Calculated properties

dissociative attachment process e + RuH₂(CO) → H + RuH(CO)⁻ in the gas phase by CCSD(T)//ωB97X-D3(BJ) (remark: not checked against measurements; a ground state's spin is unsure) → thermochemical onset at 0 K 1.85 eV
monoclinic (P21/c) Hf0.5Zr0.5O2 with Si on 3.12% of the cation sites and uncompensated vacancies on 1.56% of the O sites, stress-free, one quasi-random Zr16Hf15SiO63 cell by LDA (remark: not checked against measurements; the gap is narrow, which makes responses unsure) → orientationally averaged static dielectric constant, clamped cell 19.2, average ion-clamped dielectric constant ε∞ 5.51, ε_min^S (static, smallest principal value) 15.6, intermediate principal component of the static permittivity tensor (clamped) 19.5, maximum principal value of the clamped static dielectric tensor (constant strain) 22.5
α-Al₂O₃ in R3̄c, complex of a N dopant on an O site and a C dopant on an O site, charge -1, C1 symmetry, atom: the defect's N, with 3 Al and 1 C as neighbours by r²SCAN → single-atom spring constant k_max along the stiffest direction with all other atoms clamped 31.5 eV/Å², on-site force constant along the intermediate principal axis (all other atoms fixed) 23.9 eV/Å², minimum principal value of the onsite force-constant tensor Φii (all other atoms clamped) 7.90 eV/Å²
dissociation of adsorbed MoO(OH)Br₂ into adsorbed MoO₂Br₂ and H on Mo(321) by RPBE//rev-vdW-DF2 (remark: this method puts whole depositions too far uphill) → energy of reaction with all species adsorbed separately -1.01 eV
the gas-phase dissociative electron attachment e⁻ + IrMeF3 → IrF3 + CH3⁻ by CCSD(T)//ωB97X-D3(BJ) (remark: not checked against measurements; a ground state's spin is unsure) → thermochemical onset at 0 K 2.06 eV
elementary step Rh(CH₂CHCH₂)₃* → Rh(CH₂CHCH₂)₂(CH₂CHCH)* + H* on NH-covered Rh(111) with 3.8 preadsorbed NH per nm², supercell area of 1.57 nm² by rev-vdW-DF2 (remark: this method missed its lab check on clean surfaces' barriers) → ETS − EIS, with the adsorbed reactant as initial state 0.83 eV
asymmetric Σ3 [11̄0] tilt grain boundary with (331)/(5 5 11) boundary planes in fcc Cu by PBEsol + Landauer transport (remark: the same calculation in r2SCAN missed its lab check) → area-normalized resistance 0.0946 fΩ m², 1 − T̄ for electrons incident from the (331) grain (T̄ = mean transmission probability) 10.8 %, 1 − T̄ for electrons incident from the (5 5 11) grain (T̄ = mean transmission probability) 8.72 %, ballistic Landauer conductance per unit area 1.034 ×10¹⁵ S/m²
amorphous InGaZnO4 of low density (4.75 g/cm³), O atom (bonded to 3 Ga at 1.87 to 1.96 Å), defect-free, quenched sample 7 by HSE06 on r²SCAN geometries (remark: such values missed their lab check; a learned potential made the glass) → ¹⁷O quadrupolar coupling constant C_Q 5.30 MHz